Calculated properties

SiClI$_3$ on the Co/Si-terminated (110) surface of CoSi$_2$ by rev-vdW-DF2 => minimum adsorbate–surface I–Co distance 2.66 Å, length of the Cl–Si bond in the adsorbed state 2.06 Å, longest silicon-iodine bond length in the adsorbate 2.53 Å